Computed values

G0W0 from r2SCAN gives Hf₃GeO₈ in No. 121 a calculated smallest vertical QP gap minus fundamental QP gap (G₀W₀ without e–h interaction) of 0.22 eV.

G0W0 from r2SCAN predicts that cubic SrTiO₃ in No. 221 has a calculated smallest vertical QP gap minus fundamental QP gap (G₀W₀ without e–h interaction) of 0.41 eV.

G0W0 from r2SCAN gives Ba₂MgCl₆ in No. 14 a calculated smallest vertical QP gap minus fundamental QP gap (G₀W₀ without e–h interaction) of 0.00 eV.

G0W0 from r2SCAN predicts that Sc3RhO6 in R-3 has a calculated smallest vertical QP gap minus fundamental QP gap (G₀W₀ without e–h interaction) of 0.00 eV.

G0W0 from r2SCAN gives wurtz-kesterite Li₂ZnSnS₄ a calculated smallest vertical QP gap minus fundamental QP gap (G₀W₀ without e–h interaction) of 0.00 eV.

G0W0 from r2SCAN predicts that AlN in F-43m has a calculated smallest vertical QP gap minus fundamental QP gap (G₀W₀ without e–h interaction) of 0.95 eV.

G0W0 from r2SCAN gives HfSe₂Br₂ in No. 12 a calculated smallest vertical QP gap minus fundamental QP gap (G₀W₀ without e–h interaction) of 0.02 eV.

G0W0 from r2SCAN gives Ba₃Si₆O₁₂N₂ in No. 147 a calculated smallest vertical QP gap minus fundamental QP gap (G₀W₀ without e–h interaction) of 0.26 eV.

G0W0 from r2SCAN gives Mg(CH₅N₃)₆(BH₄)₂ in No. 148 a calculated smallest vertical QP gap minus fundamental QP gap (G₀W₀ without e–h interaction) of 0.13 eV.

G0W0 from r2SCAN gives YAsO3 in P21/m a calculated smallest vertical QP gap minus fundamental QP gap (G₀W₀ without e–h interaction) of 0.09 eV.

G0W0 from r2SCAN predicts that forsterite (Mg₂SiO₄) in No. 62 has a calculated smallest vertical QP gap minus fundamental QP gap (G₀W₀ without e–h interaction) of 0.00 eV.

G0W0 from r2SCAN gives HfO₂ in No. 29 a calculated smallest vertical QP gap minus fundamental QP gap (G₀W₀ without e–h interaction) of 0.26 eV.

G0W0 from r2SCAN gives K₂HfF₆ in No. 15 a calculated smallest vertical QP gap minus fundamental QP gap (G₀W₀ without e–h interaction) of 0.13 eV.

G0W0 from r2SCAN gives Ba₃Sr₄O₇ in No. 166 a calculated smallest vertical QP gap minus fundamental QP gap (G₀W₀ without e–h interaction) of 0.00 eV.

G0W0 from r2SCAN predicts that jeppeite (K₂Ti₆O₁₃) in No. 12 has a calculated smallest vertical QP gap minus fundamental QP gap (G₀W₀ without e–h interaction) of 0.06 eV.

G0W0 from r2SCAN predicts that K2Cd2O3 in P21/c has a calculated smallest vertical QP gap minus fundamental QP gap (G₀W₀ without e–h interaction) of 0.00 eV.